Formula & Case & Theory & Remark & Isotropic ⁶⁹Ga hyperfine coupling a [MHz] & Axial ⁶⁹Ga hyperfine coupling b (A∥ = a + 2b) [MHz] \\
\hline
alpha-GaN & titanium replacing gallium, charge 0, spin 1/2, about Cs symmetry, nucleus: Ga with 4 N at 1.93 to 1.95 Å, 3.23 Å from the atom with the most spin, mean of 2 alike & PBEsol on HSE06 geometries & the isotropic part lacks core polarization & 88.1 & 1.83 \\
β-Ga₂O₃ & vacancy-germanium pair (v_Ga–Ge_Ga), charge 0, spin 1, on the Ga site with 4 O at a mean 1.84 Å and the Ga site with 4 O at a mean 1.84 Å, about C2h symmetry, nucleus: Ga with 4 O at 1.83 to 1.86 Å, 4.28 Å from the atom with the most spin, mean of 2 alike & DFT-HSE06 & the isotropic part lacks core polarization & -1.99 & 0.16 \\